We ran DFT-PBEsol on CaSn2Te3 (space group P-3m1) (-2% biaxial strain in the (0001) plane) and found that its mean electron effective mass is 0.15 m_e.
When ordered Ta₀.₄Nb₀.₆ (space group I4/mmm, tetragonal) is calculated with hybrid DFT (HSE06), the computed band gap is 0.00 eV.